DFT results

B3LYP-D4/C-PCM predicts that the aqueous cleavage of the Si-O bond of Si(OH)-O at a corner of the cube Si8O12, whose other corners bear H (a cluster model of SiO2) by HF with H3O⁺ (associative reaction path, 1 M etchant as a preformed complex, 3 added explicit waters) (remark: this method missed its lab check) has a Gibbs energy rise at 25 °C (between the two points that set ωB97M-V's barrier) of 76.0 kJ/mol.
RPBE gives an O vacancy near the interface of SiO2 on the polar faces of 4H-SiC (3.1 Å into the amorphous SiO2 from interface 1, the Si face, (0001), of 4H-SiC against SiO2, total charge 0, reaction: Si-Si + a free H atom → Si• + H-Si, or a bridge of H) (remark: one path at one site in one model; not checked against measurements) an energy of the transition state relative to the neutral site alone and a free H atom of 0.92 eV and an energy of the final state relative to the neutral site alone and a free H atom of -0.80 eV.
r2SCAN on r2SCAN+rVV10 geometries gives a Cl atom (bonded to Mo) of intact adsorbed MoO2Cl2 on clean (10-10) surface of wurtzite ZnO (adsorbate coverage of 0.75 per nm²) (remark: partly dissociated, with a bond stretched by over 18%; at best metastable, as a reacted form is lower) a Bader charge of Cl (ground state) of -0.47 e.
r2SCAN meta-GGA predicts that a Ga atom (bonded to 5 O; 3.53 Å from the defect) at an O vacancy with one H 2.9 Å away (charge -1; as H on metal; the missing O was bonded to 1 In and 2 Ga; the metals nearest to the vacant site are Ga at 1.4 Å, Ga at 1.6 Å, In at 2.2 Å, Ga at 2.8 Å and Ga at 3.5 Å) in a-InGaZnO (In:Ga:Zn = 2:3:1) (remark: not checked against measurements; a learned potential made the glass; metals trap two of the electrons, and in HSE06 such forms are almost never as stable as charge +1; without the cell's charged background, about 0.2 eV higher per unit of positive charge; with the core hole its sign may differ) has an initial-state Ga 1s binding-energy shift (relative to its element's mean in the defect-free film) of 0.02 eV and an initial-state Ga 1s binding-energy shift (relative to the same atom without the defect) of -0.10 eV.